Relaxed structures from a DFT study of an adlayer of atomic O on Al/Cu-terminated η2-CuAl(001) (axes b < c < a)

They can include metastable forms and reference structures, such as a clean host or a free molecule. Learned potentials proposed many of the starting structures, and made any amorphous part.

A slab (Al60Cu55O10), relaxed in rev-vdW-DF2 with the first 80 atoms held:
125
Lattice="11.861 0 0 -5.7262 10.3872 0 0 0 27.5" pbc="T T F"
Al 3.222 1.439 6
Cu 5.719 1.651 6.026
Al -0.295 3.516 6
Cu 2.202 3.728 6.026
Al 8.048 5.594 6
Cu -1.315 5.806 6.026
Al 4.531 7.671 6
Cu 7.028 7.883 6.026
Al 1.013 9.749 6
Cu 3.511 9.961 6.026
Al 8.217 1.863 6.053
Al 4.699 3.94 6.053
Al 1.182 6.018 6.053
Al -2.335 8.095 6.053
Al 6.008 10.173 6.053
Cu 1.074 1.818 7.314
Cu 9.417 3.895 7.314
Cu 5.9 5.973 7.314
Cu 2.382 8.05 7.314
Cu -1.135 10.128 7.314
Cu 10.333 1.429 7.399
Cu 6.815 3.507 7.399
Cu 3.298 5.584 7.399
Cu -0.219 7.662 7.399
Cu -3.737 9.739 7.399
Al 5.745 1.694 8.638
Al 2.228 3.772 8.638
Al -1.29 5.849 8.638
Al 7.054 7.926 8.638
Al 3.536 10.004 8.638
Al 2.954 0.985 8.86
Al -0.563 3.063 8.86
Al 7.78 5.14 8.86
Al 4.263 7.217 8.86
Al 0.745 9.295 8.86
Al 0.163 0.276 9.083
Al 8.507 2.353 9.083
Al 4.989 4.431 9.083
Al 1.472 6.508 9.083
Al -2.046 8.586 9.083
Cu 7.436 0.541 10.321
Cu 3.919 2.618 10.321
Cu 0.401 4.696 10.321
Cu -3.116 6.773 10.321
Cu 5.227 8.851 10.321
Cu 4.834 0.152 10.406
Cu 1.317 2.229 10.406
Cu -2.201 4.307 10.406
Cu 6.143 6.384 10.406
Cu 2.625 8.462 10.406
Al 9.552 0.107 11.668
Cu 0.189 0.319 11.694
Al 2.686 0.531 11.72
Al 6.035 2.185 11.668
Cu 8.532 2.397 11.694
Al -0.832 2.608 11.72
Al 2.517 4.262 11.668
Cu 5.015 4.474 11.694
Al 7.512 4.686 11.72
Al -1 6.34 11.668
Cu 1.497 6.551 11.694
Al 3.995 6.763 11.72
Al -4.518 8.417 11.668
Cu -2.02 8.629 11.694
Al 0.477 8.841 11.72
Cu 7.404 0.486 12.982
Cu 3.886 2.564 12.982
Cu 0.369 4.641 12.982
Cu -3.148 6.718 12.982
Cu 5.195 8.796 12.982
Cu 4.802 0.097 13.067
Cu 1.284 2.175 13.067
Cu -2.233 4.252 13.067
Cu 6.111 6.33 13.067
Cu 2.593 8.407 13.067
Al 0.214 0.362 14.305
Al 8.557 2.44 14.305
Al 5.04 4.517 14.305
Al 1.523 6.595 14.305
Al -1.995 8.672 14.305
Al 2.257 3.763 14.533
Al 5.686 1.716 14.602
Al -0.553 3.075 14.647
Al -1.287 5.904 14.591
Al 3.505 9.934 14.622
Al 2.972 0.974 14.667
Al 7.857 5.096 14.684
Al 4.304 7.241 14.709
Al 0.745 9.294 14.716
Al 7.14 7.712 14.823
Cu 7.599 0.889 15.84
Cu 10.23 1.297 15.873
Cu 0.617 4.989 15.934
Cu 3.17 5.507 15.876
Cu 5.449 9.157 15.867
Cu 4.073 3.037 16.042
Cu 6.676 3.394 15.963
Cu -3.836 9.583 16.029
Cu -0.292 7.579 16.056
Cu -2.741 7.192 16.328
Cu 7.118 5.713 16.883
Cu 3.308 8.211 16.92
Cu 2.769 1.183 17.037
Cu -0.706 3.291 17.057
Al -1.501 9.55 17.159
Cu 1.219 9.304 17.267
Al 1.884 3.501 17.56
Al 8.318 3.473 17.739
Al -1.175 5.775 17.805
Al 1.769 6.416 17.945
Al 8.815 0.453 18.001
O 10.466 1.106 18.019
Al 5.59 7.92 17.984
O 5.362 0.18 18.088
Al 0.269 0.438 18.05
Al 5.98 1.844 18.101
O 1.294 1.923 18.236
O -2.082 4.298 18.244
Al 4.608 4.68 18.154
O 5.606 6.165 18.255
O 2.788 4.884 18.457
O 7.8 1.906 18.566
O 0.215 6.27 18.727
O 5.185 3.196 18.836
O 6.342 9.246 18.812

A slab (Al60Cu55O10), relaxed in rev-vdW-DF2 with the first 80 atoms held:
125
Lattice="11.861 0 0 -5.7262 10.3872 0 0 0 27.5" pbc="T T F"
Al 3.222 1.439 6
Cu 5.719 1.651 6.026
Al -0.295 3.516 6
Cu 2.202 3.728 6.026
Al 8.048 5.594 6
Cu -1.315 5.806 6.026
Al 4.531 7.671 6
Cu 7.028 7.883 6.026
Al 1.013 9.749 6
Cu 3.511 9.961 6.026
Al 8.217 1.863 6.053
Al 4.699 3.94 6.053
Al 1.182 6.018 6.053
Al -2.335 8.095 6.053
Al 6.008 10.173 6.053
Cu 1.074 1.818 7.314
Cu 9.417 3.895 7.314
Cu 5.9 5.973 7.314
Cu 2.382 8.05 7.314
Cu -1.135 10.128 7.314
Cu 10.333 1.429 7.399
Cu 6.815 3.507 7.399
Cu 3.298 5.584 7.399
Cu -0.219 7.662 7.399
Cu -3.737 9.739 7.399
Al 5.745 1.694 8.638
Al 2.228 3.772 8.638
Al -1.29 5.849 8.638
Al 7.054 7.926 8.638
Al 3.536 10.004 8.638
Al 2.954 0.985 8.86
Al -0.563 3.063 8.86
Al 7.78 5.14 8.86
Al 4.263 7.217 8.86
Al 0.745 9.295 8.86
Al 0.163 0.276 9.083
Al 8.507 2.353 9.083
Al 4.989 4.431 9.083
Al 1.472 6.508 9.083
Al -2.046 8.586 9.083
Cu 7.436 0.541 10.321
Cu 3.919 2.618 10.321
Cu 0.401 4.696 10.321
Cu -3.116 6.773 10.321
Cu 5.227 8.851 10.321
Cu 4.834 0.152 10.406
Cu 1.317 2.229 10.406
Cu -2.201 4.307 10.406
Cu 6.143 6.384 10.406
Cu 2.625 8.462 10.406
Al 9.552 0.107 11.668
Cu 0.189 0.319 11.694
Al 2.686 0.531 11.72
Al 6.035 2.185 11.668
Cu 8.532 2.397 11.694
Al -0.832 2.608 11.72
Al 2.517 4.262 11.668
Cu 5.015 4.474 11.694
Al 7.512 4.686 11.72
Al -1 6.34 11.668
Cu 1.497 6.551 11.694
Al 3.995 6.763 11.72
Al -4.518 8.417 11.668
Cu -2.02 8.629 11.694
Al 0.477 8.841 11.72
Cu 7.404 0.486 12.982
Cu 3.886 2.564 12.982
Cu 0.369 4.641 12.982
Cu -3.148 6.718 12.982
Cu 5.195 8.796 12.982
Cu 4.802 0.097 13.067
Cu 1.284 2.175 13.067
Cu -2.233 4.252 13.067
Cu 6.111 6.33 13.067
Cu 2.593 8.407 13.067
Al 0.214 0.362 14.305
Al 8.557 2.44 14.305
Al 5.04 4.517 14.305
Al 1.523 6.595 14.305
Al -1.995 8.672 14.305
Al 7.04 7.918 14.536
Al 5.702 1.643 14.595
Al -1.29 5.834 14.643
Al 3.568 9.952 14.621
Al 2.951 0.996 14.684
Al -0.629 3.106 14.676
Al 2.075 3.73 14.735
Al 7.812 5.166 14.704
Al 4.275 7.245 14.73
Al 0.769 9.301 14.72
Cu 6.751 3.345 15.845
Cu -3.769 9.563 15.848
Cu 7.647 0.87 15.86
Cu 4.057 2.917 15.858
Cu 10.276 1.261 15.97
Cu 3.222 5.453 16.028
Cu -2.946 7.074 15.999
Cu -0.349 7.61 15.958
Cu 0.608 5.072 16.116
Cu 5.462 9.149 16.058
Cu 0.317 2.648 16.797
Cu 4.432 0.616 16.884
Cu 7.244 5.452 17.157
Cu 4.891 6.766 17.157
Cu 0.618 9.677 17.275
Al 2.01 7.169 17.506
Al 7.026 7.807 17.518
Al 9.707 2.791 17.822
Al 4.783 4.378 17.936
Al 6.75 1.798 17.994
Al 2.947 2.222 18.013
O 6.405 3.559 18.038
O 0.622 6.185 18.043
Al -2.261 8.927 17.97
O 2.378 8.821 18.111
Al 3.465 10.253 18.092
Al 0.44 0.103 18.181
O 1.308 1.637 18.24
Al -1.132 5.978 18.219
O -1.883 4.41 18.355
O -4.062 9.169 18.506
O 8.489 1.587 18.567
O -1.849 7.447 18.77
O 3.637 3.51 18.917
O 5.014 10.26 18.876

A slab (Al60Cu55O10), relaxed in rev-vdW-DF2 with the first 80 atoms held:
125
Lattice="11.861 0 0 -5.7262 10.3872 0 0 0 27.5" pbc="T T F"
Al 3.222 1.439 6
Cu 5.719 1.651 6.026
Al -0.295 3.516 6
Cu 2.202 3.728 6.026
Al 8.048 5.594 6
Cu -1.315 5.806 6.026
Al 4.531 7.671 6
Cu 7.028 7.883 6.026
Al 1.013 9.749 6
Cu 3.511 9.961 6.026
Al 8.217 1.863 6.053
Al 4.699 3.94 6.053
Al 1.182 6.018 6.053
Al -2.335 8.095 6.053
Al 6.008 10.173 6.053
Cu 1.074 1.818 7.314
Cu 9.417 3.895 7.314
Cu 5.9 5.973 7.314
Cu 2.382 8.05 7.314
Cu -1.135 10.128 7.314
Cu 10.333 1.429 7.399
Cu 6.815 3.507 7.399
Cu 3.298 5.584 7.399
Cu -0.219 7.662 7.399
Cu -3.737 9.739 7.399
Al 5.745 1.694 8.638
Al 2.228 3.772 8.638
Al -1.29 5.849 8.638
Al 7.054 7.926 8.638
Al 3.536 10.004 8.638
Al 2.954 0.985 8.86
Al -0.563 3.063 8.86
Al 7.78 5.14 8.86
Al 4.263 7.217 8.86
Al 0.745 9.295 8.86
Al 0.163 0.276 9.083
Al 8.507 2.353 9.083
Al 4.989 4.431 9.083
Al 1.472 6.508 9.083
Al -2.046 8.586 9.083
Cu 7.436 0.541 10.321
Cu 3.919 2.618 10.321
Cu 0.401 4.696 10.321
Cu -3.116 6.773 10.321
Cu 5.227 8.851 10.321
Cu 4.834 0.152 10.406
Cu 1.317 2.229 10.406
Cu -2.201 4.307 10.406
Cu 6.143 6.384 10.406
Cu 2.625 8.462 10.406
Al 9.552 0.107 11.668
Cu 0.189 0.319 11.694
Al 2.686 0.531 11.72
Al 6.035 2.185 11.668
Cu 8.532 2.397 11.694
Al -0.832 2.608 11.72
Al 2.517 4.262 11.668
Cu 5.015 4.474 11.694
Al 7.512 4.686 11.72
Al -1 6.34 11.668
Cu 1.497 6.551 11.694
Al 3.995 6.763 11.72
Al -4.518 8.417 11.668
Cu -2.02 8.629 11.694
Al 0.477 8.841 11.72
Cu 7.404 0.486 12.982
Cu 3.886 2.564 12.982
Cu 0.369 4.641 12.982
Cu -3.148 6.718 12.982
Cu 5.195 8.796 12.982
Cu 4.802 0.097 13.067
Cu 1.284 2.175 13.067
Cu -2.233 4.252 13.067
Cu 6.111 6.33 13.067
Cu 2.593 8.407 13.067
Al 0.214 0.362 14.305
Al 8.557 2.44 14.305
Al 5.04 4.517 14.305
Al 1.523 6.595 14.305
Al -1.995 8.672 14.305
Al 7.107 8.091 14.495
Al 5.76 1.668 14.583
Al 4.323 7.142 14.646
Al 0.772 9.265 14.575
Al 2.99 0.96 14.71
Al -0.548 3.047 14.66
Al 2.235 3.7 14.695
Al 7.709 5.187 14.732
Al -1.444 5.804 14.705
Al 3.628 9.83 14.768
Cu 7.655 0.825 15.829
Cu 0.526 5.013 15.831
Cu -0.314 7.52 15.896
Cu 10.191 1.344 15.959
Cu 4.164 2.897 15.96
Cu 6.687 3.347 16
Cu 3.066 5.575 16.061
Cu -3.033 7.175 16.109
Cu -3.654 9.573 16.193
Cu 5.699 9.433 16.333
Cu 2.176 1.563 16.885
Cu 3.97 7.83 16.876
Cu 0.589 9.496 16.896
Cu -1.269 3.731 16.98
Cu 8.435 4.96 17.097
Al 6.495 7.133 17.139
Al 8.523 2.553 17.498
Al 1.564 7.241 17.604
Al -1.744 8.977 17.826
Al -0.35 1.444 17.999
Al 1.531 4.242 18.005
Al -1.036 6.057 17.999
Al 4.985 4.353 18.113
O 3.24 4.626 18.091
O 5.929 5.822 18.104
Al 6.009 1.405 18.308
O 1.017 2.552 18.327
O 2.618 8.564 18.293
Al 3.259 10.226 18.301
O -0.641 10.304 18.313
O 7.813 1.218 18.628
O 0.768 5.852 18.556
O -1.677 7.499 18.747
O 10.518 0.372 18.939
O 5.443 2.893 18.916

A slab (Al60Cu55O13), relaxed in rev-vdW-DF2 with the first 80 atoms held:
128
Lattice="11.861 0 0 -5.7262 10.3872 0 0 0 27.5" pbc="T T F"
Al 3.222 1.439 6
Cu 5.719 1.651 6.026
Al -0.295 3.516 6
Cu 2.202 3.728 6.026
Al 8.048 5.594 6
Cu -1.315 5.806 6.026
Al 4.531 7.671 6
Cu 7.028 7.883 6.026
Al 1.013 9.749 6
Cu 3.511 9.961 6.026
Al 8.217 1.863 6.053
Al 4.699 3.94 6.053
Al 1.182 6.018 6.053
Al -2.335 8.095 6.053
Al 6.008 10.173 6.053
Cu 1.074 1.818 7.314
Cu 9.417 3.895 7.314
Cu 5.9 5.973 7.314
Cu 2.382 8.05 7.314
Cu -1.135 10.128 7.314
Cu 10.333 1.429 7.399
Cu 6.815 3.507 7.399
Cu 3.298 5.584 7.399
Cu -0.219 7.662 7.399
Cu -3.737 9.739 7.399
Al 5.745 1.694 8.638
Al 2.228 3.772 8.638
Al -1.29 5.849 8.638
Al 7.054 7.926 8.638
Al 3.536 10.004 8.638
Al 2.954 0.985 8.86
Al -0.563 3.063 8.86
Al 7.78 5.14 8.86
Al 4.263 7.217 8.86
Al 0.745 9.295 8.86
Al 0.163 0.276 9.083
Al 8.507 2.353 9.083
Al 4.989 4.431 9.083
Al 1.472 6.508 9.083
Al -2.046 8.586 9.083
Cu 7.436 0.541 10.321
Cu 3.919 2.618 10.321
Cu 0.401 4.696 10.321
Cu -3.116 6.773 10.321
Cu 5.227 8.851 10.321
Cu 4.834 0.152 10.406
Cu 1.317 2.229 10.406
Cu -2.201 4.307 10.406
Cu 6.143 6.384 10.406
Cu 2.625 8.462 10.406
Al 9.552 0.107 11.668
Cu 0.189 0.319 11.694
Al 2.686 0.531 11.72
Al 6.035 2.185 11.668
Cu 8.532 2.397 11.694
Al -0.832 2.608 11.72
Al 2.517 4.262 11.668
Cu 5.015 4.474 11.694
Al 7.512 4.686 11.72
Al -1 6.34 11.668
Cu 1.497 6.551 11.694
Al 3.995 6.763 11.72
Al -4.518 8.417 11.668
Cu -2.02 8.629 11.694
Al 0.477 8.841 11.72
Cu 7.404 0.486 12.982
Cu 3.886 2.564 12.982
Cu 0.369 4.641 12.982
Cu -3.148 6.718 12.982
Cu 5.195 8.796 12.982
Cu 4.802 0.097 13.067
Cu 1.284 2.175 13.067
Cu -2.233 4.252 13.067
Cu 6.111 6.33 13.067
Cu 2.593 8.407 13.067
Al 0.214 0.362 14.305
Al 8.557 2.44 14.305
Al 5.04 4.517 14.305
Al 1.523 6.595 14.305
Al -1.995 8.672 14.305
Al 2.896 0.993 14.581
Al 2.196 3.846 14.567
Al -1.307 5.86 14.599
Al 4.284 7.143 14.633
Al 0.783 9.238 14.576
Al 3.531 9.939 14.64
Al 7.846 5.082 14.667
Al 7.132 7.738 14.721
Al 5.641 1.532 14.781
Al -0.564 3.085 14.751
Cu 7.636 0.879 15.895
Cu 4.094 3.026 15.868
Cu -0.355 7.573 15.918
Cu 5.504 9.105 15.872
Cu -3.834 9.579 15.903
Cu 10.191 1.3 15.995
Cu 6.693 3.348 15.993
Cu 0.553 5.061 16.043
Cu 3.06 5.562 16.091
Cu -2.84 7.091 16.141
Cu 3.563 7.953 16.742
Cu 0.082 9.822 16.742
Cu 3.373 1.076 16.913
Cu 7.181 5.578 16.883
Cu -0.55 3.191 17.207
Al 2.037 3.272 17.477
Al 8.536 3.146 17.684
Al 1.254 7.515 17.79
O -3.381 10.103 17.912
Al 8.865 0.048 17.985
O 10.529 0.646 17.995
Al 5.842 7.738 17.959
O 3.18 4.487 18.087
Al 0.486 0.252 18.219
O 0.984 2.027 18.179
Al 4.945 4.406 18.158
Al -1.331 5.947 18.242
Al -1.936 9.103 18.212
O -2.08 4.302 18.279
O 5.753 5.999 18.275
O 2.464 8.786 18.274
Al 6.075 1.462 18.432
O 7.912 1.513 18.596
O 0.355 6.276 18.623
O -2.229 7.428 18.58
O -0.643 10.356 18.61
O 5.525 2.991 18.963
O 6.309 9.045 18.955

A slab (Al60Cu55O13), relaxed in rev-vdW-DF2 with the first 80 atoms held:
128
Lattice="11.861 0 0 -5.7262 10.3872 0 0 0 27.5" pbc="T T F"
Al 3.222 1.439 6
Cu 5.719 1.651 6.026
Al -0.295 3.516 6
Cu 2.202 3.728 6.026
Al 8.048 5.594 6
Cu -1.315 5.806 6.026
Al 4.531 7.671 6
Cu 7.028 7.883 6.026
Al 1.013 9.749 6
Cu 3.511 9.961 6.026
Al 8.217 1.863 6.053
Al 4.699 3.94 6.053
Al 1.182 6.018 6.053
Al -2.335 8.095 6.053
Al 6.008 10.173 6.053
Cu 1.074 1.818 7.314
Cu 9.417 3.895 7.314
Cu 5.9 5.973 7.314
Cu 2.382 8.05 7.314
Cu -1.135 10.128 7.314
Cu 10.333 1.429 7.399
Cu 6.815 3.507 7.399
Cu 3.298 5.584 7.399
Cu -0.219 7.662 7.399
Cu -3.737 9.739 7.399
Al 5.745 1.694 8.638
Al 2.228 3.772 8.638
Al -1.29 5.849 8.638
Al 7.054 7.926 8.638
Al 3.536 10.004 8.638
Al 2.954 0.985 8.86
Al -0.563 3.063 8.86
Al 7.78 5.14 8.86
Al 4.263 7.217 8.86
Al 0.745 9.295 8.86
Al 0.163 0.276 9.083
Al 8.507 2.353 9.083
Al 4.989 4.431 9.083
Al 1.472 6.508 9.083
Al -2.046 8.586 9.083
Cu 7.436 0.541 10.321
Cu 3.919 2.618 10.321
Cu 0.401 4.696 10.321
Cu -3.116 6.773 10.321
Cu 5.227 8.851 10.321
Cu 4.834 0.152 10.406
Cu 1.317 2.229 10.406
Cu -2.201 4.307 10.406
Cu 6.143 6.384 10.406
Cu 2.625 8.462 10.406
Al 9.552 0.107 11.668
Cu 0.189 0.319 11.694
Al 2.686 0.531 11.72
Al 6.035 2.185 11.668
Cu 8.532 2.397 11.694
Al -0.832 2.608 11.72
Al 2.517 4.262 11.668
Cu 5.015 4.474 11.694
Al 7.512 4.686 11.72
Al -1 6.34 11.668
Cu 1.497 6.551 11.694
Al 3.995 6.763 11.72
Al -4.518 8.417 11.668
Cu -2.02 8.629 11.694
Al 0.477 8.841 11.72
Cu 7.404 0.486 12.982
Cu 3.886 2.564 12.982
Cu 0.369 4.641 12.982
Cu -3.148 6.718 12.982
Cu 5.195 8.796 12.982
Cu 4.802 0.097 13.067
Cu 1.284 2.175 13.067
Cu -2.233 4.252 13.067
Cu 6.111 6.33 13.067
Cu 2.593 8.407 13.067
Al 0.214 0.362 14.305
Al 8.557 2.44 14.305
Al 5.04 4.517 14.305
Al 1.523 6.595 14.305
Al -1.995 8.672 14.305
Al 7.115 7.984 14.547
Al 5.799 1.712 14.616
Al 0.745 9.384 14.637
Al 3.588 10.04 14.612
Al 2.938 1.091 14.661
Al 2.145 3.748 14.742
Al -1.311 5.875 14.677
Al 4.384 7.25 14.696
Al -0.562 3.196 14.809
Al 7.797 5.192 14.767
Cu 3.204 5.512 15.925
Cu -0.282 7.651 15.944
Cu 2.36 8.199 15.934
Cu -3.719 9.686 15.947
Cu 10.312 1.366 16.043
Cu 4.075 2.891 16.013
Cu -1.146 10.25 16
Cu 7.718 0.781 16.09
Cu 6.96 3.3 16.059
Cu 0.575 5.165 16.138
Cu -2.956 7.245 16.112
Cu 5.579 9.234 16.085
Cu 1.077 1.798 16.241
Al 9.517 3.553 17.023
Cu 7.781 5.333 17.181
Cu 4.426 7.484 17.162
O 5.577 3.012 17.648
Al 6.767 7.466 17.838
Al 5.667 1.202 17.903
O 3.541 5.742 17.979
O -2.101 4.802 18.227
Al 2.06 6.715 18.156
Al -2.508 9.281 18.241
Al 0.196 0.095 18.327
O 7.276 0.638 18.343
Al -1.161 6.283 18.285
O 6.2 5.777 18.441
Al 3.002 10.017 18.382
Al 4.808 4.52 18.451
O 0.544 5.974 18.465
O 2.642 8.315 18.541
O 1.292 1.466 18.606
O -4.371 9.04 18.637
O 4.04 0.581 18.715
O 10.363 0.104 18.769
O -1.75 7.828 18.789
Al 2.915 2.008 18.855
O 3.683 3.445 19.353

A slab (Al60Cu55O13), relaxed in rev-vdW-DF2 with the first 80 atoms held:
128
Lattice="11.861 0 0 -5.7262 10.3872 0 0 0 27.5" pbc="T T F"
Al 3.222 1.439 6
Cu 5.719 1.651 6.026
Al -0.295 3.516 6
Cu 2.202 3.728 6.026
Al 8.048 5.594 6
Cu -1.315 5.806 6.026
Al 4.531 7.671 6
Cu 7.028 7.883 6.026
Al 1.013 9.749 6
Cu 3.511 9.961 6.026
Al 8.217 1.863 6.053
Al 4.699 3.94 6.053
Al 1.182 6.018 6.053
Al -2.335 8.095 6.053
Al 6.008 10.173 6.053
Cu 1.074 1.818 7.314
Cu 9.417 3.895 7.314
Cu 5.9 5.973 7.314
Cu 2.382 8.05 7.314
Cu -1.135 10.128 7.314
Cu 10.333 1.429 7.399
Cu 6.815 3.507 7.399
Cu 3.298 5.584 7.399
Cu -0.219 7.662 7.399
Cu -3.737 9.739 7.399
Al 5.745 1.694 8.638
Al 2.228 3.772 8.638
Al -1.29 5.849 8.638
Al 7.054 7.926 8.638
Al 3.536 10.004 8.638
Al 2.954 0.985 8.86
Al -0.563 3.063 8.86
Al 7.78 5.14 8.86
Al 4.263 7.217 8.86
Al 0.745 9.295 8.86
Al 0.163 0.276 9.083
Al 8.507 2.353 9.083
Al 4.989 4.431 9.083
Al 1.472 6.508 9.083
Al -2.046 8.586 9.083
Cu 7.436 0.541 10.321
Cu 3.919 2.618 10.321
Cu 0.401 4.696 10.321
Cu -3.116 6.773 10.321
Cu 5.227 8.851 10.321
Cu 4.834 0.152 10.406
Cu 1.317 2.229 10.406
Cu -2.201 4.307 10.406
Cu 6.143 6.384 10.406
Cu 2.625 8.462 10.406
Al 9.552 0.107 11.668
Cu 0.189 0.319 11.694
Al 2.686 0.531 11.72
Al 6.035 2.185 11.668
Cu 8.532 2.397 11.694
Al -0.832 2.608 11.72
Al 2.517 4.262 11.668
Cu 5.015 4.474 11.694
Al 7.512 4.686 11.72
Al -1 6.34 11.668
Cu 1.497 6.551 11.694
Al 3.995 6.763 11.72
Al -4.518 8.417 11.668
Cu -2.02 8.629 11.694
Al 0.477 8.841 11.72
Cu 7.404 0.486 12.982
Cu 3.886 2.564 12.982
Cu 0.369 4.641 12.982
Cu -3.148 6.718 12.982
Cu 5.195 8.796 12.982
Cu 4.802 0.097 13.067
Cu 1.284 2.175 13.067
Cu -2.233 4.252 13.067
Cu 6.111 6.33 13.067
Cu 2.593 8.407 13.067
Al 0.214 0.362 14.305
Al 8.557 2.44 14.305
Al 5.04 4.517 14.305
Al 1.523 6.595 14.305
Al -1.995 8.672 14.305
Al 3.62 10.029 14.522
Al 7.13 7.953 14.61
Al -0.62 3.166 14.671
Al 2.266 3.759 14.654
Al -1.313 5.869 14.67
Al 0.681 9.372 14.652
Al 3.033 1.139 14.806
Al 5.74 1.649 14.777
Al 7.763 5.255 14.765
Al 4.468 7.266 14.822
Cu 10.307 1.304 15.94
Cu 2.41 8.23 15.872
Cu -3.715 9.693 15.922
Cu 6.894 3.36 15.967
Cu 0.609 5.035 15.955
Cu 3.21 5.62 15.97
Cu 7.772 0.668 16.083
Cu 0.996 1.867 16.092
Cu -2.868 7.153 16.133
Cu -0.252 7.598 16.075
Cu 5.651 9.265 16.08
Cu 4.212 3.193 16.182
Cu -1.159 10.097 16.279
Cu 9.011 4.707 16.836
Cu -0.85 3.415 17.091
O 2.039 5.372 17.869
O 5.038 8.942 17.944
Al 3.535 9.912 17.944
Al 8.685 2.34 17.951
Al 1.286 7.053 17.952
Al 4.274 7.365 17.991
Al 5.345 1.89 18.242
O 4.26 3.246 18.247
O 4.414 0.42 18.311
Al -1.477 7.136 18.29
O 2.636 8.235 18.366
O 7.049 2.026 18.533
Al -0.062 1.441 18.593
Al -2.864 10.002 18.618
O 9.92 1.068 18.721
O 1.358 0.465 18.868
O 4.615 5.997 18.908
O -0.046 3.188 18.974
Al 3.512 4.668 18.993
O -2.458 8.355 19.017
O -0.024 6.305 19.086
Al 0.875 4.657 19.271
O 2.296 4.432 20.217

A slab (Al60Cu55O15), relaxed in rev-vdW-DF2 with the first 80 atoms held:
130
Lattice="11.861 0 0 -5.7262 10.3872 0 0 0 27.5" pbc="T T F"
Al 3.222 1.439 6
Cu 5.719 1.651 6.026
Al -0.295 3.516 6
Cu 2.202 3.728 6.026
Al 8.048 5.594 6
Cu -1.315 5.806 6.026
Al 4.531 7.671 6
Cu 7.028 7.883 6.026
Al 1.013 9.749 6
Cu 3.511 9.961 6.026
Al 8.217 1.863 6.053
Al 4.699 3.94 6.053
Al 1.182 6.018 6.053
Al -2.335 8.095 6.053
Al 6.008 10.173 6.053
Cu 1.074 1.818 7.314
Cu 9.417 3.895 7.314
Cu 5.9 5.973 7.314
Cu 2.382 8.05 7.314
Cu -1.135 10.128 7.314
Cu 10.333 1.429 7.399
Cu 6.815 3.507 7.399
Cu 3.298 5.584 7.399
Cu -0.219 7.662 7.399
Cu -3.737 9.739 7.399
Al 5.745 1.694 8.638
Al 2.228 3.772 8.638
Al -1.29 5.849 8.638
Al 7.054 7.926 8.638
Al 3.536 10.004 8.638
Al 2.954 0.985 8.86
Al -0.563 3.063 8.86
Al 7.78 5.14 8.86
Al 4.263 7.217 8.86
Al 0.745 9.295 8.86
Al 0.163 0.276 9.083
Al 8.507 2.353 9.083
Al 4.989 4.431 9.083
Al 1.472 6.508 9.083
Al -2.046 8.586 9.083
Cu 7.436 0.541 10.321
Cu 3.919 2.618 10.321
Cu 0.401 4.696 10.321
Cu -3.116 6.773 10.321
Cu 5.227 8.851 10.321
Cu 4.834 0.152 10.406
Cu 1.317 2.229 10.406
Cu -2.201 4.307 10.406
Cu 6.143 6.384 10.406
Cu 2.625 8.462 10.406
Al 9.552 0.107 11.668
Cu 0.189 0.319 11.694
Al 2.686 0.531 11.72
Al 6.035 2.185 11.668
Cu 8.532 2.397 11.694
Al -0.832 2.608 11.72
Al 2.517 4.262 11.668
Cu 5.015 4.474 11.694
Al 7.512 4.686 11.72
Al -1 6.34 11.668
Cu 1.497 6.551 11.694
Al 3.995 6.763 11.72
Al -4.518 8.417 11.668
Cu -2.02 8.629 11.694
Al 0.477 8.841 11.72
Cu 7.404 0.486 12.982
Cu 3.886 2.564 12.982
Cu 0.369 4.641 12.982
Cu -3.148 6.718 12.982
Cu 5.195 8.796 12.982
Cu 4.802 0.097 13.067
Cu 1.284 2.175 13.067
Cu -2.233 4.252 13.067
Cu 6.111 6.33 13.067
Cu 2.593 8.407 13.067
Al 0.214 0.362 14.305
Al 8.557 2.44 14.305
Al 5.04 4.517 14.305
Al 1.523 6.595 14.305
Al -1.995 8.672 14.305
Al -1.306 5.869 14.635
Al 7.077 7.899 14.646
Al 0.735 9.275 14.627
Al 3.027 0.985 14.685
Al 5.826 1.642 14.695
Al -0.494 3.127 14.725
Al 2.167 3.655 14.743
Al 7.835 5.22 14.724
Al 3.455 9.997 14.718
Al 4.301 7.364 14.781
Cu 3.291 5.446 15.84
Cu 10.295 1.375 15.916
Cu -3.787 9.541 15.946
Cu 4.097 2.947 16.003
Cu 6.773 3.494 16.017
Cu 0.631 5.163 16.021
Cu -0.318 7.64 16.02
Cu 9.399 3.845 16.137
Cu 5.45 9.315 16.059
Cu 6.009 6.115 16.175
Cu -2.966 6.949 16.219
Cu 7.841 1.164 16.265
Cu 2.234 7.788 16.316
Cu 2.474 1.373 16.998
Cu 0.81 9.716 16.99
O -3.16 9.888 17.745
O -1.659 7.377 17.835
O 5.397 3.184 17.859
O 0.326 4.826 17.937
Al -1.6 9.185 17.952
Al -0.367 0.711 18.112
Al 4.704 7.747 18.089
Al 6.142 1.644 18.16
Al 4.429 4.623 18.162
O 2.984 7.459 18.234
O 0.947 1.901 18.317
Al 1.47 3.581 18.298
O 5.369 6.125 18.263
O 5.256 0.102 18.434
O 5.367 9.353 18.362
Al 9.198 3.135 18.629
Al -0.836 5.953 18.738
Al 8.547 0.519 18.888
O 10.072 1.493 18.934
O 2.961 4.146 18.921
O 7.656 2.107 19.085
O -2.059 4.68 19.128
Al 1.634 8.017 19.204
O 0.279 7.061 19.601
O 2.178 9.573 19.742
